- RhIrIn2 in Pmmm: DFT (r2SCAN) nearest-neighbour bond length d(Rh–In) 2.78 Å, nearest-neighbour bond length d(Ir–In) 2.80 Å
- NaPuCl4 in P4/mmm: r²SCAN+U main component V_zz of the EFG tensor at Na -0.13 ×10²¹ V/m², η of the EFG at Na 0.36, size of the Na NMR quadrupolar coupling C_Q 0.328 MHz, highest Na NQR frequency 0.167 MHz, main component V_zz of the EFG tensor at Cl -5.09 ×10²¹ V/m², η of the EFG at Cl 0.88
- Ni1 Pt2 Y3 in P21/m: DFT (r2SCAN) Bader partial charge averaged over Y sites 1.67 e, Bader partial charge averaged over Ni sites -1.20 e, Bader partial charge averaged over Pt sites -1.91 e
- Al5 Nb1 Ni4 in P4/mmm: DFT (r2SCAN) ρλ along the worst axis 19.9 ×10⁻¹⁶ Ω m²